Calculated properties

Formula	Space group	Theory	Result
AlFe<sub>2</sub>Ni<sub>3</sub>	No. 65	r²SCAN	number of 3d electrons per iron atom in filled states 6.6; occupied Fe 3d band center relative to the Fermi level -3.27 eV; number of 3d electrons per nickel atom in filled states 8.8; occupied Ni 3d band center relative to the Fermi level -2.52 eV; number of 3p electrons per aluminum atom in filled states 2.6; occupied Al 3p band center relative to the Fermi level -4.50 eV
AgCo<sub>2</sub>Sc<sub>3</sub>	No. 123	r²SCAN	number of 3d electrons per scandium atom in filled states 2.0; occupied Sc 3d band center relative to the Fermi level -1.74 eV; number of 3d electrons per cobalt atom in filled states 7.9; occupied Co 3d band center relative to the Fermi level -1.91 eV; number of 4d electrons per silver atom in filled states 9.8; occupied Ag 4d band center relative to the Fermi level -5.29 eV
C<sub>13</sub>H<sub>10</sub>BrN<sub>3</sub>O<sub>2</sub>	No. 2	r2SCAN+rVV10	number of 2p electrons per nitrogen atom in filled states 3.3; mean energy of the filled nitrogen 2p states measured from the valence band edge -4.58 eV; number of 4p electrons per bromine atom in filled states 5.0; mean energy of the filled bromine 4p states measured from the valence band edge -2.33 eV
Al<sub>3</sub>IrZr<sub>2</sub>	No. 166	r²SCAN	number of 4d electrons per zirconium atom in filled states 3.1; occupied Zr 4d band center relative to the Fermi level -1.83 eV; number of 5d electrons per iridium atom in filled states 8.1; occupied Ir 5d band center relative to the Fermi level -3.17 eV; number of 3p electrons per aluminum atom in filled states 2.3; occupied Al 3p band center relative to the Fermi level -3.46 eV